| Compound | Space group | Functional | Mean electron effective mass [m_e] |
|---|---|---|---|
| Tl4Sm3ErS8 | R-3m | r2SCAN+rVV10 | 1.10 |
| Sc2BrCl3 | C2/m | r2SCAN+rVV10 | 2.60 |
| C16H20N10O8Zn | P-1 | r2SCAN+rVV10 | 40.00 |
| In2SnSe4 | P-42m | r2SCAN+rVV10 | 0.40 |
| Na2LaSbS4 | Imma | r2SCAN | 0.41 |
| CsCrGe2Br8 | P-3 | r2SCAN+U+rVV10 | 2.20 |
| Cs3Rb4AgF8 | C2/m | r2SCAN | 0.66 |
| CaV2(P2O7)2 | P-1 | r2SCAN+U | 37.00 |